DFT results

compound & symmetry & system & theory & density of states within about 0.2 eV of the Fermi level [states/eV per atom] \\
\hline
orthorhombic ordered Ta₁.₅Nb₀.₅Rh₂In & Amm2 & +1.6% biaxial strain parallel to (010), zero out-of-plane strain & OFR2 & 0.751 \\